Computed values

[CHGNet 0.3.0+D3(BJ) (machine-learned potential)] MoO4W (#8) (remark: without LO-TO splitting): highest zone-center phonon = 647 cm-1